First-principles data

Within r²SCAN, LaTe2 [C2/m] is found to have a lowest zone-center optical phonon frequency (negative if imaginary) of 42.30 1/cm.
Within LDA, Hg$_{6}$S$_{3}$Se$_{2}$Te [P3m1, #156] (remark: doubtful: it includes the strain energy of another functional's geometry) is found to have a ΔH$_{f}$ of -0.2 eV/atom.
Ga$_{2}$In$_{3}$P$_{5}$ [R3m, #160] was studied in GGA-PBEsol, where its transverse sound velocity v$_{t}$ of the polycrystalline aggregate equals 2.877 km/s and its Debye characteristic temperature from elastic data equals 334.2 K.
Within LDA, InAl3Sb4 [Pmm2] (+1.6% uniaxial strain along [100]) is found to have an E(ε) − E(0) of 1.716 meV atom⁻¹ and a uniaxial stress (tension positive) of 1.153 GPa.
TaNbC [P31m] was studied in GGA-PBEsol, where its elastic stiffness constant C$_{33}$ equals 473.1 GPa, its elastic stiffness constant C$_{44}$ equals 145.0 GPa, its Voigt-Reuss-Hill Poisson ratio ν$_{VRH}$ equals 0.278, its polycrystalline longitudinal elastic wave velocity v$_{l}$ equals 6.294 km/s, its transverse sound velocity v$_{t}$ of the polycrystalline aggregate equals 3.489 km/s and its Debye characteristic temperature from elastic data equals 483.9 K.
tetragonal germanium monophosphide was studied in SCAN, where its density of states N(E) averaged over approximately E$_{F}$ ± 0.2 eV equals 0.196 states/eV per atom and its mean Fermi velocity ⟨v$_{F}$⟩ equals 15.45 10⁵ m/s.
IrRuSrS$_{6}$ [P312, #149] was studied in SevenNet-l3i5 (machine-learned potential), where its polycrystalline shear modulus in the Voigt-Reuss-Hill approximation equals 22.89 GPa, its Young's modulus (Voigt–Reuss–Hill average) equals 63.56 GPa, its elastic stiffness constant C$_{11}$ equals 133.5 GPa, its elastic stiffness constant C$_{12}$ equals 102.6 GPa, its elastic stiffness constant C$_{13}$ equals 60.43 GPa and its elastic stiffness constant C$_{33}$ equals 142.9 GPa.
Within GFN1-xTB (tight binding), SnGeSi [Cm, #8] is found to have a highest Γ-point phonon frequency of the simulation cell of 443.1 1/cm and a mixing energy relative to Ge$_{2}$Si and Sn$_{2}$Si in the Imma structure of -145.3 meV atom⁻¹.